{"compound": "Ti2W3Sn", "space_group": "Cmmm", "method": "DFT-PBEsol", "D(E) averaged from about 0.2 eV below to about 0.2 eV above EF [states/eV per atom]": 0.959}
{"compound": "UFeAl", "space_group": "P-62m, hexagonal", "method": "TM", "remark": "doubtful", "volume per atom [Å³/atom]": 16}
{"compound": "In5C3As", "space_group": "P63mc", "method": "DFT-PBEsol", "E_form [eV per atom]": 0.8}
{"compound": "Zr4AuAsO2", "space_group": "P-6m2, hexagonal", "method": "MACE-MPA-0 (machine-learned potential)", "lowest zone-centre optic mode frequency (negative when imaginary) [cm⁻¹]": 65.53}